Simulation summary

Task: estimate the r2SCAN+rVV10 with HSE06 band edges result for Im-3m Na(110) on Fd-3m Gd2Sn2O7(110) (remark: this method failed a lab check: a barrier's change between two metals on one substrate; 4f levels left out).
Answer: electron barrier 1.26 eV and hole barrier 3.29 eV

Task: estimate the r2SCAN+rVV10 result for a film of L10 NbIr(100) on D03 LaMg3(100).
Answer: work of separation 3.82 J/m², shortest distance across 2.64 Å and contact potential 1.27 eV

Q: What does r2SCAN+rVV10 give for a film of hexagonal Li3As(10-11) on cubic GaN(100), coincidence cell 2?
A: The work of separation is 2.56 J/m², the shortest distance across is 1.84 Å and the interface dipole is -1.57 eV.

Task: estimate the r2SCAN+rVV10 with HSE06 band edges result for a film of rhombohedral RhF3(10-14) on cubic SrF2(110).
Answer: valence offset (film less substrate) 1.99 eV and conduction offset (film less substrate) -3.88 eV